tetragonal Ba₃In₂O₆ in I4/mmm, uniaxial strain ∥ [110]: -1% by DFT-r2SCAN (remark: without LO-TO splitting) => maximum zone-center phonon frequency (no LO-TO splitting) 565 cm-1